Calculated properties

* RhCo2Pt, (100) slab, ~7 Å thick: PBEsol density of states within about 0.2 eV of the Fermi level 1.424 states/eV per atom, spin polarisation near the Fermi level -42.03 %, largest spin moment on one atom 1.949 μB
* SrLa2Sn2 [P4/mbm, tetragonal], (100) facet, 9.0 Å thick film: r2SCAN density of states within about 0.2 eV of the Fermi level 0.905 states/eV per atom
* SrRh2SiAs [I4mm, tetragonal], (100) facet, 4.1 Å thick film: MS-B86bl (remark: doubtful) density of states within about 0.2 eV of the Fermi level 0.500 states/eV per atom
* Ti2TaGe2 [P4/mbm], (100) surface, 6.8 Å film: r2SCAN+D3(BJ)-ATM density of states within about 0.2 eV of the Fermi level 0.851 states/eV per atom